Compound & Case & Theory & Remark & Initial-state O 1s binding-energy shift (relative to its element's mean in the defect-free film) [eV] & Initial-state O 1s binding-energy shift (relative to the same atom without the defect) [eV] \\
\hline
amorphous InGaZnO$_4$ & O atom (bonded to 2 In, 1 Ga and 1 Zn; 2.70 Å from the defect) at an O vacancy holding two H (charge +2; as one H on metal and a hydroxyl; the missing O was bonded to 2 Ga and 1 Zn; nearest metals Ga at 2.0 Å, Zn at 2.1 Å, Ga at 2.5 Å, Ga at 3.1 Å and In at 3.4 Å) & r²SCAN & not checked against measurements; a learned potential made the glass; without the cell's charged background, about 0.2 eV higher per unit of positive charge; with the core hole its sign may differ & 0.52 & 0.15 \\